Calculated properties

## Ag migration in bulk fcc Rh
DFT (PBEsol) results
remark: the same calculation in r2SCAN missed its lab check
migration barrier of the pair of substitutional Ag and a vacancy on Rh sites: 1.98 eV